- cubic CaF2 [Fm-3m], Ti substitutional on Ca: r²SCAN (remark: the spin is unsure) m_loc(Ti), q = -2, PAW-sphere projection 1.71 μB